cubic Ba2LuAsO6 in Fm-3m | r2SCAN | static dielectric constant κ: 18.9
Mg3Al2O6 in R3m | PBEsol | static dielectric constant κ: 10.1
cubic LiYRhSb (lithium yttrium rhodium antimonide) in F-43m | PBEsol (remark: doubtful) | static dielectric constant κ: 28.9
monoclinic BaSrLa2Se6 (barium strontium lanthanum selenide) in Cm | PBEsol | static dielectric constant κ: 12.9